{"compound": "Pt5Mn3", "space_group": "Cmmm", "method": "r2SCAN", "elastic modulus c11 [GPa]": 284, "elastic modulus c12 [GPa]": 168, "elastic modulus c13 [GPa]": 154, "elastic modulus c22 [GPa]": 287, "elastic modulus c23 [GPa]": 154, "elastic modulus c33 [GPa]": 276}
{"compound": "C12H10N2", "space_group": "Pc", "method": "r²SCAN + SOC", "r2SCAN band gap with spin-orbit coupling [eV]": 2.52}